Calculations on the zinc–fluorine complex (Zn_Si–F_i) in diamond cubic Si (charge +1, C1 symmetry, local vibrational mode: the only one, mainly a stretch of Si-F) with RPBE at r2SCAN's lattice yield a harmonic vibrational frequency (64-site supercell, single k-point) of 723 1/cm.

With r2SCAN+rVV10, we obtain for the band of the rock of CH3 bonded to N (mixed with the N-C stretch of CH2 bonded to C and N; rock of CH3 bonded to C; the higher in wavenumber of 2 such; 2 modes per cell) at the reacting site after the step O-H* + Hf(NEtMe)4 → O-Hf(NEtMe)3* + HNEtMe on amorphous SiO2 with a surface OH density of 4.1 nm⁻² (simulation cell of 1.5 nm²) (remark: such values missed their lab check in r2SCAN+rVV10; one small patch, and a learned potential made the glass; the product may have lower forms) a harmonic vibrational frequency (intensity-weighted average) of 1235 1/cm.